Simulation summary

Task: estimate the PET-OMat-S+D3(BJ) (machine-learned potential) result for a neutral N vacancy (next to 1 Ge) in Sn3GeSi2N8 [R3m] (28-atom cell, from the pure elements).
Answer: ΔEf 1.53 eV